Simulation summary

When a Si dangling bond back-bonded to three N atoms near the interface of Si3N4 on the polar faces of GaN (1.0 Å into the amorphous Si3N4 from interface 2, the N face, (000-1), of GaN against Si3N4, total charge 0, reaction: Si• + H2S → Si-SH + H) is calculated with r²SCAN (remark: one path at one site in one model; the bonds that change differ from those named; the end was held apart, and is no minimum; more than one step, with one saddle converged; the path dips below its end; only H's modes are counted, with one too many at the saddle; not checked against measurements), the zero-point correction to the forward barrier (with hydrogen) is -0.002 eV, the zero-point correction to the forward barrier (with deuterium) is -0.001 eV, the zero-point correction to the reverse barrier (with hydrogen) is 0.157 eV, the zero-point correction to the reverse barrier (with deuterium) is 0.111 eV, the zero-point correction to the reaction energy (with hydrogen) is -0.159 eV and the zero-point correction to the reaction energy (with deuterium) is -0.113 eV.

We ran a collision-limit estimate on PBE0-D3(BJ) on the gas-phase reaction GeCl2(NMe3) → GeCl2 + NMe3 (remark: not checked against measurements) and found that its log10 of an upper bound on the high-pressure rate constant in s⁻¹ (200 °C) is 6.2, its log10 of an upper bound on the high-pressure rate constant in s⁻¹ (300 °C) is 8.3 and its log10 of an upper bound on the high-pressure rate constant in s⁻¹ (400 °C) is 9.7.

When an O atom (neighbours Ga at 1.84 Å (which has 4 O), Ga at 1.87 Å (4 O), Ga at 2.08 Å (5 O); 3.33 Å from the defect) at an O vacancy (charge +2; the missing O was bonded to 3 Ga; nearest metals Ga at 2.2 Å, Ga at 2.3 Å, Ga at 2.7 Å, Ga at 3.3 Å and Ga at 3.8 Å) in amorphous Ga2O3 (a-Ga2O3) is calculated with r²SCAN with a full core hole (remark: such values missed their lab check; a learned potential made the glass), the shift of the onset of the O K-edge absorption (relative to the same atom without the defect) is 0.60 eV and the shift of the centroid of the O K-edge absorption (relative to the same atom without the defect) is -0.17 eV.

When the F interstitial in TaN (No. 189) (HF/H2 atmosphere at 1 bar per gas, in the absence of compound formation) is calculated with r²SCAN (remark: not checked against measurements), the log10 of the solubility in F atoms per host atom (100 °C) is -27.5, the log10 of the solubility in F atoms per host atom (400 °C) is -17.7 and the log10 of the solubility in F atoms per host atom (800 °C) is -13.0.

We ran r²SCAN+rVV10 on rutile-structured TiO2 with Ti-site Te substitution (3 in 8 f.u.) (one special quasirandom structure, relaxed to zero stress, C2, a ≤ b in the ideal rutile setting) (remark: not checked against measurements; undoped rutile TiO2 comes out much too soft; includes local shifts around the defects) and found that its mean polar displacement of Ti along a is 0.170 Å, its mean polar displacement of Ti along b is 0.170 Å and its mean polar displacement of Ti along c is 0.000 Å.

When the F–vacancy complex (F_{i}–V_{Si}) in Si (charge +1, Cs symmetry, local vibrational mode: the only one, mainly a stretch of Si-F) is calculated with r²SCAN (remark: the structure may be metastable in r2SCAN), the share of the mode's kinetic energy (on the defect's F) is 0.55, the share of the mode's kinetic energy (on a Si 1.65 Å from the defect's F) is 0.45 and the angle of the motion from a ⟨111⟩ direction (for the defect's F) is 8 degrees.

We ran PBE0-D3(BJ) on the gas-phase reaction NiF2 + NH3 → NiF(NH2) + HF (remark: not checked against measurements) and found that its reaction enthalpy at 298 K is 29.5 kJ/mol and its reaction entropy at 298 K and 1 bar is 5 J/(mol K).

When CH3C(CH)N* dissociation into CH3CN* and CH* on Mo(110) is calculated with harmonic transition-state theory on rev-vdW-DF2 (remark: this method missed its lab check on barriers), the log10 of the forward rate constant in s⁻¹ (200 °C) is 7.2, the log10 of the forward rate constant in s⁻¹ (300 °C) is 8.3, the log10 of the forward rate constant in s⁻¹ (400 °C) is 9.0 and the log10 of the backward rate constant in s⁻¹ (300 °C, per site at unit coverages) is 1.4.

When the reaction C3H9OSi* + H2 → C3H10OSi + H* at a full inhibitor layer of (dimethylamino)trimethylsilane (bound by SiMe3(NMe2) + H* → SiC3H9* + C2H7N; 2.7 per nm²) on amorphous Al2O3 with 7.2 OH per 100 Å² of surface (supercell area of 1.11 nm²) is calculated with r²SCAN+rVV10 (remark: one patch of a glass that a learned potential made; the slab has a lower form), the H-O distance at the transition state (a bond that the reaction forms) is 1.13 Å, the H-Al distance at the transition state (a bond that the reaction forms) is 1.84 Å, the H-H distance at the transition state (a bond that the reaction breaks) is 1.11 Å, the O-Al distance at the transition state (a bond that the reaction breaks) is 1.90 Å, the lower bound on the transition state's imaginary frequency is 593 cm-1 and the zero-point correction to the transition-state energy (relative to the separated reactants) is 0.11 eV.

We ran r²SCAN on r²SCAN+rVV10 geometries on the reaction Si-O + H2O → Si-OH + H-O of one molecule with one Si-O bond in non-crystalline Al2SiO5 (local geometry of one site picked for a low-energy final state: 1.61 Å bond from the attacked Si (4 O ligands) to the leaving O (bound to 1 Si and 1 Al, 113° apart)) (remark: the same calculation in r2SCAN+rVV10 missed its lab check on reaction energies; a learned potential made the glass; other bonds change too; the search is unsure in glasses with a metal) and found that its reaction energy (from the free gas and the empty glass, negative if favourable) is -0.87 eV.

When perovskite SrTiO3 ((111) film at +0.5% biaxial strain, space group Cc, pseudocubic axes a ≤ b ≤ c, single domain at 0 K and fixed strain) is calculated with r²SCAN+rVV10 with PBEsol's Born charges and ε∞ (remark: this method missed its lab check; a very soft mode makes the permittivity uncertain normal to the film; functionals disagree over twofold along one direction; functionals disagree on how polar it is; the cell is polar, so this may be a frozen ferroelectric's response; its symmetry isn't settled; omits the quantum motion that keeps real SrTiO3 non-polar), the lowest principal static permittivity is 185, the middle principal static permittivity is 345 and the highest principal static permittivity is 630.

We ran r²SCAN-D4/SMD//B3LYP-D4 on the aqueous cleavage of the Si-N bond of Si(OH)3-NH2 (a cluster model of silicon nitride) by HF with H3O⁺ (3 further explicit waters, etchant at 1 mol/L, its parts already together, associative path) (remark: this method missed its lab check; the change with temperature is unreliable; ωB97M-V's Si-N barriers are far below those from measured etch rates) and found that its log10 of the Eyring rate per bond in s⁻¹ (80 °C, 1 mol/L of preassociated etchant) is 9.0.

When an isolated iridium adatom on the (0001) surface of titanium subjected to 1.5% tensile biaxial strain is calculated with RPBE (remark: not checked against measurements), the hopping diffusion barrier in the easiest direction is 0.287 eV.

When gaseous TiCpBr⁻ (quartet, anion of: bromo(cyclopentadienyl)titanium) is calculated with ωB97M-V//ωB97X-D3(BJ) (remark: the doublet is spin-contaminated, so the true gap may differ much; a ground state's spin is unsure), the electronic energy of the doublet relative to the quartet is 0.14 eV.

When HCl adsorbed on fluorinated bixbyite In2O3(111), with 10.1 F per nm² (coverage 0.56 per nm², reacted: split into Cl (on In) and H (on F), 1 Cl-H bond opened) is calculated with RPBE-D3//r²SCAN+rVV10 (remark: not checked against measurements; one of several forms of this termination; other products may be lower), the reactive adsorption energy from the gas (negative if exothermic) is -0.80 eV.

We ran r²SCAN+rVV10 on a vacuum-separated Hf0.5Zr0.5O2 (210) slab containing 8 cation planes and constructed from the antipolar orthorhombic structure (space group Pbca) (indices in the a, b, c = 10.0, 5.2, 5.1 Å setting, Hf/Zr alternating plane by plane, adsorbate-free) (remark: this method missed its lab check) and found that its change from the bulk in the spacing between cation layers 1 and 2 (counted from the face with the higher vacuum level) is -17.9 %, its change from the bulk in the spacing between cation layers 2 and 3 (counted from the face with the higher vacuum level) is 8.5 %, its change from the bulk in the spacing between cation layers 3 and 4 (counted from the face with the higher vacuum level) is -5.4 %, its change from the bulk in the spacing between cation layers 4 and 5 (counted from the face with the higher vacuum level) is 3.0 %, its change from the bulk in the spacing between cation layers 5 and 6 (counted from the face with the higher vacuum level) is -5.5 % and its change from the bulk in the spacing between cation layers 6 and 7 (counted from the face with the higher vacuum level) is 8.4 %.